Computed values

Q: What does DFT-r2SCAN give for BaAu2Ga5 (space group C2/m)?
A: The elastic constant C$_{46}$ is -10.8 GPa.

Task: estimate the r2SCAN+rVV10 result for Sr$_{6}$Bi$_{2}$P (space group P2$_{1}$/c).
Answer: mean atoms-in-molecules (AIM) basin volume for Sr 27.6 Å3, mean atoms-in-molecules (AIM) basin volume for Bi 67.7 Å3 and mean atoms-in-molecules (AIM) basin volume for P 42.5 Å3

Task: estimate the DFT-r2SCAN result for Rh$_{2}$In$_{3}$ (space group Immm).
Answer: resistivity–mean free path product along the worst axis 19.7 ×10⁻¹⁶ Ω m²

Q: What does r2SCAN+rVV10 shifted to the HSE06 gap give for Ba$_{2}$InTe$_{4}$ (space group P$\bar{1}$)?
A: The refractive index n at 45° from [010] (λ = 589 nm) is 2.88, the index of refraction at 589 nm along a principal axis tilted 35° from a is 2.94 and the refractive index (589 nm, 20° from c) is 3.01.

Task: estimate the DFT-r2SCAN result for TiNiPtGa (space group F$\bar{4}$3m).
Answer: density of states at the Fermi level with spin-orbit coupling 0.77 per eV per atom

Q: What does DFT-r2SCAN give for Ca$_{3}$Ni$_{2}$In$_{5}$ (space group P4/mbm)?
A: The ε$_{2}$^inter(3 eV) is 9.8 and the ε$_{2}$^inter(5 eV) is 5.1.

Task: estimate the r2SCAN+rVV10 shifted to the HSE06 gap result for Ag2NpSe3 (space group P31m).
Answer: long-wavelength refractive index 2.86, optical dielectric constant 8.17, index of refraction n for 589 nm light 3.38, long-wavelength birefringence 0.146, Δn(589 nm) 0.502 and optical absorption edge at 1 μm⁻¹ (direct transitions only) 1.71 eV

Q: What does DFT-r2SCAN give for Na$_{5}$SnP$_{3}$ (space group P2$_{1}$/c)?
A: The B/G ratio is 1.80, the speed of sound (longitudinal) is 4.61 km/s, the transverse sound velocity is 2.60 km/s, the Debye velocity is 2.89 km/s, the Debye temperature is 304 K and the minimum lattice thermal conductivity κ$_{min}$ is 0.68 W/m-K.

Task: estimate the DFT-r2SCAN result for Ta2Nb4Si3C3 (space group C2/c).
Answer: cell volume per atom 13.8 A^3/atom

Task: estimate the DFT-r2SCAN result for Ti$_{2}$NiPd (space group Pm).
Answer: shear elastic modulus 52.3 GPa, tensile modulus 142 GPa, Poisson's ratio ν 0.35, density ρ 7.48 g/cc, bulk modulus 161 GPa and universal anisotropy index A^U 1.2

Q: What does DFT-r2SCAN give for MgTiAuZn (space group F$\bar{4}$3m)?
A: The mean atoms-in-molecules (AIM) charge on Mg is 1.60 e, the mean atoms-in-molecules (AIM) charge on Ti is 1.35 e, the mean atoms-in-molecules (AIM) charge on Au is -2.15 e and the mean atoms-in-molecules (AIM) charge on Zn is -0.79 e.

Q: What does r2SCAN+U give for Ni$_{2}$VO$_{3}$(PO$_{4}$) (space group Cm)?
A: The total magnetic moment per atom is 0.00 Bohr magnetons per atom.

Q: What does r2SCAN+rVV10 give for Y$_{8}$AgGe$_{3}$Te$_{4}$ (space group R$\bar{3}$m)?
A: The density of states at the Fermi level is 0.43 per eV per atom.

Q: What does DFT-r2SCAN give for NbV$_{6}$Mo$_{3}$ (space group P2$_{1}$/m)?
A: The E$_{form}$ is -0.07 eV/atom.

Task: estimate the DFT-r2SCAN result for BaCu4As2 (space group Cmmm).
Answer: E$_{form}$ -0.43 eV/atom

Task: estimate the DFT-r2SCAN result for La$_{2}$Pd$_{3}$ZnSn$_{4}$ (space group P$\bar{4}$m2).
Answer: unscreened Drude ħω_p 4.57 eV, minimum unscreened plasma energy over polarizations 3.41 eV, lowest plasmon energy 12.54 eV, −ε$_{1}$/ε$_{2}$ at 633 nm 0.12, solar absorptance of an opaque sample 44 % and luminous transmittance T$_{lum}$ for a 10 nm thin film 31 %

Q: What does DFT-r2SCAN give for Dion–Jacobson RbBiNb$_{2}$O$_{7}$?
A: The electron band mass is 0.88 m0.

Q: What does DFT-r2SCAN give for V$_{6}$W$_{5}$Cr (space group Immm)?
A: The intraband plasma frequency is 5.30 eV, the rms electron group velocity at E$_{F}$ is 4.49 ×10⁵ m/s, the ρλ is 8.75 ×10⁻¹⁶ Ω m², the min. plasma freq. is 4.10 eV, the highest plasma frequency ω$_{p}$ in any direction is 6.31 eV and the ρ$_{0λ}$ along the best axis is 6.48 ×10⁻¹⁶ Ω m².

Q: What does r2SCAN+U give for MnSnF$_{6}$ (space group P312)?
A: The n(Mn 3d) per atom summed over filled states is 5.1, the VBM-referenced center of mass of the occupied Mn 3d partial DOS is -1.40 eV, the n(Sn 5s) per atom summed over filled states is 0.5, the VBM-referenced center of mass of the occupied Sn 5s partial DOS is -7.98 eV, the n(Sn 5p) per atom summed over filled states is 0.6 and the VBM-referenced center of mass of the occupied Sn 5p partial DOS is -5.58 eV.

Q: What does r2SCAN+rVV10 give for Cs2CeIn2As4 (space group C2/m)?
A: The mean atoms-in-molecules (AIM) basin volume for Cs is 38.7 Å3, the mean atoms-in-molecules (AIM) basin volume for Ce is 20.8 Å3, the mean atoms-in-molecules (AIM) basin volume for In is 21.8 Å3 and the mean atoms-in-molecules (AIM) basin volume for As is 36.0 Å3.

Q: What does DFT-r2SCAN give for Ca$_{2}$Rh$_{4}$ZnAs$_{3}$ (space group P$\bar{4}$m2)?
A: The elastic constant C$_{11}$ is 167 GPa, the elastic constant C$_{12}$ is 98.1 GPa, the elastic constant C$_{13}$ is 116 GPa, the elastic constant C$_{33}$ is 188 GPa, the elastic constant C$_{44}$ is 41.7 GPa and the elastic constant C$_{66}$ is 47.3 GPa.

Q: What does r2SCAN+rVV10 shifted to the HSE06 gap give for C8H10ClNO3 (space group P-1)?
A: The optical absorption edge at 1 μm⁻¹ (direct transitions only) is 3.78 eV, the calculated absorption onset energy minus bandgap is 0.04 eV, the optical absorption edge at 10 μm⁻¹ (direct transitions only) is 3.79 eV, the α$_{dir}$(589 nm) is 0.00 per μm and the ideal solar cell efficiency η (thickness L = 0.5 μm, direct absorption) is 0.3 %.

Task: estimate the DFT-r2SCAN result for Ti$_{3}$In$_{2}$Ga (space group Cmmm).
Answer: density of states at the Fermi level 0.52 per eV per atom

Task: estimate the DFT-r2SCAN result for Ni$_{15}$Al$_{4}$Si (space group P4/mmm).
Answer: n(Ni 3d) per atom summed over filled states 8.9, occupied Ni 3d band center relative to the Fermi level -2.10 eV, n(Al 3p) per atom summed over filled states 2.4, occupied Al 3p band center relative to the Fermi level -4.38 eV, n(Si 3p) per atom summed over filled states 3.0 and occupied Si 3p band center relative to the Fermi level -5.12 eV